DFT results

1. cubic zinc selenide, antimony-on-selenium substitution: DD-RSH-CAM nearest-neighbor Sb-Zn distance (charge state -1) 2.51 Å, off-center distance of the Sb dopant, charge state -1 0.02 Å
2. Ir self-diffusion along the Σ5 (001) twist grain boundary in fcc Ir: DFT (PBEsol) (remark: the same calculation in r2SCAN missed its lab check) diffusion barrier of the Ir vacancy along [310] 1.02 eV, diffusion barrier of the Ir vacancy along [-130] 1.02 eV
3. pseudomorphic Zn/MgO(100) with a clean substrate surface, 1 atomic layer: r2SCAN+rVV10 work function, φ 4.01 eV, closest film–substrate contact to O, first film layer 2.44 Å, Bader charge per atom in the first layer -0.03 e, size of the outermost atomic layer's Hirshfeld spin moment, per atom 0.00 Bohr magnetons
4. (110)-oriented 180° domain boundary in polar orthorhombic HfO2, space group Pca2_1, a twin that exchanges a and b, by the operation (b,-a,-c): r2SCAN+rVV10 (remark: not checked against measurements) difference in polarization between the two sides of the wall, O staying in its cation tetrahedron 108.0 μC/cm2, expansion normal to the domain wall 7 pm
5. regular near-interface Si–Si bond in SiO2/Si(001) model 3, depth 1.5 Å in Si (interface 1), 1 O + 3 Si coordination: r2SCAN meta-GGA (remark: one site in one model; shallow levels aren't counted) stable charge q for EV ≤ EF ≤ EC of Si 0.00 e
6. sinoite (disilicon dinitride oxide), copper-on-silicon substitution, spin-3/2 center with charge 0 and roughly C1 symmetry: r2SCAN on HSE06 geometries total net spin on copper atoms 0.94 electrons, total net spin on nitrogen atoms 1.73 electrons, total net spin on oxygen atoms 0.29 electrons, total net spin on silicon atoms 0.05 electrons
7. reaction C2H2* → 2 CH* on Si-terminated hexagonal MoSi2(10-11): harmonic transition-state theory on r2SCAN+rVV10//rev-vdW-DF2 (remark: the same calculation in rev-vdW-DF2 missed its lab check on barriers; a much lower path may exist) log10 kf(200 °C) in s⁻¹ -5.0, log10 kf(300 °C) in s⁻¹ -1.7, log10 kf(400 °C) in s⁻¹ 0.5, lg(k_rev/s⁻¹) at 300 °C, site-normalised, unit coverages -2.1, log10 of the probability of reaction per surface impingement from the gas at 300 °C 0.0
8. gas-phase reaction [Ti(OEt)4]2 → 2 Ti(OEt)4: a collision-limit estimate on ωB97M(2)//PBE0-D3(BJ) (remark: not checked against measurements) upper-limit estimate of log10(k∞ / s⁻¹) at T = 200 °C 8.8, upper-limit estimate of log10(k∞ / s⁻¹) at T = 300 °C 11.1, upper-limit estimate of log10(k∞ / s⁻¹) at T = 400 °C 12.6
9. an extra Mo atom in amorphous AlN, charge +2, mean over cells' lowest sites: r2SCAN meta-GGA (remark: this method missed its lab check; a learned potential made the glass) NN distance around Mo 1.85 Å
10. (2×1) phase of H-covered Ge(001), reaction H* + H* → H2(g) (recombinative desorption; both atoms leave one Ge atom) with both atoms from the first of two neighbouring top atoms that aren't dimerised (GeH-H and GeH-H), 2.56 nm² surface cell: transition-state theory on ωB97M-V//r2SCAN+rVV10 with a CCSD(T) cluster correction (remark: r2SCAN+rVV10 missed its lab check on barriers) common logarithm of the reaction rate constant over the barrier (s⁻¹) at T = 300 °C -1.8, common logarithm of the reaction rate constant over the barrier (s⁻¹) at T = 400 °C 0.5, common logarithm of the reaction rate constant over the barrier (s⁻¹) at T = 500 °C 2.2
11. OH-terminated amorphous SiO2 (4.1 OH nm⁻²), reaction [C2H3O2]* + Ru(EtCp)(dmpd) → dmpd* + [C2H3O2]Ru(EtCp) (Ru(EtCp)(dmpd) = (2,4-dimethylpentadienyl)(ethylcyclopentadienyl)ruthenium) at a full inhibitor layer of acetic acid (bound by AcOH + OH* → C2H3O2* + H2O; 3.4 per nm²), less one molecule per cell,, surface cell area 1.45 nm², p = 10 Pa: transition-state theory on r2SCAN+rVV10 (remark: not checked against measurements; a higher saddle may lie on the way; from a constrained structure, not a true saddle; one patch of a glass that a learned potential made; the slab has a lower form; with estimated vibrations) lg(r_net / s⁻¹) per site, competing pathways excluded, T = 150 °C -44.1, lg(r_net / s⁻¹) per site, competing pathways excluded, T = 250 °C -35.9, lg(r_net / s⁻¹) per site, competing pathways excluded, T = 350 °C -30.4
12. reaction NCl2Br(g) → NClBr(g) + Cl(g): PBE0-D3(BJ)//ωB97X-D3(BJ) (remark: not checked against measurements) dissociation energy at 0 K 1.43 eV